Computed values

[AM05] KLaTi₂O₆ [I-42m]: effective mass of electrons = 0.98 m₀
[LDA] 1T-SnS₂, 2D sheet, 2L: effective mass of electrons = 0.38 m₀
[PBEsol] 2H-MoTe₂, 2D sheet, 2L: effective mass of electrons = 0.54 m₀
[r2SCAN] HfSiC₂ [P3m1]: effective mass of electrons = 0.35 m₀
[PBEsol] SiGe₃O₈ [C2]: effective mass of electrons = 0.52 m₀
[PBEsol+U] Ba₂SrHf₂TiO₉ [Cmmm]: effective mass of electrons = 0.67 m₀
[BLYP] In₂AlPAs₂ [Imm2]: effective mass of electrons = 0.04 m₀
[PBE] BaSrHfTiO₆ [Pmm2]: effective mass of electrons = 0.70 m₀
[rev-vdW-DF2] WMoS2Te2 [Cm]: effective mass of electrons = 0.56 m₀
[PBE+D4] Al₂Ga₆Te₃Se₃S₂ [Pm]: effective mass of electrons = 0.16 m₀
[r2SCAN] HfSnS4 [Imma]: effective mass of electrons = 0.24 m₀
[PBEsol] MgCdSnGeO₆ [R3]: effective mass of electrons = 0.23 m₀
[revTPSS] Th₂SiGeO₈ [I-4m2]: effective mass of electrons = 0.64 m₀
[r2SCAN] BiSb₃Se₃Te₃ [Cm] (remark: doubtful: the gap is so narrow that the bands may be inverted): effective mass of electrons = 0.17 m₀
[PBE] Y₄Sc₂InGaN₈ [Cm]: effective mass of electrons = 0.32 m₀
[r2SCAN+D3(BJ)] InTe [R3m], 2D sheet, 1 monolayer: effective mass of electrons = 0.34 m₀
[LDA] WMoTe₄ [Pmma] (remark: doubtful): effective mass of electrons = 0.43 m₀
[PBE] Lu2ScTaO7 [Ama2]: effective mass of electrons = 1.19 m₀
[SCAN] Al₆P₂As₃Sb [Cm] (remark: doubtful): effective mass of electrons = 0.33 m₀
[RPBE] Nowotny–Juza LiZnP: effective mass of electrons = 0.13 m₀
[revPBE] Ba₂WTeO₈ [I-4]: effective mass of electrons = 1.10 m₀
[GLLB-SC] WMo2S3Se3 [Cm] (remark: doubtful): effective mass of electrons = 0.60 m₀
[LDA] β-GaS [P63/mmc] (remark: doubtful): effective mass of electrons = 0.18 m₀
[PBE] Mg₂BeCd₂Te₅ [R3m]: effective mass of electrons = 0.13 m₀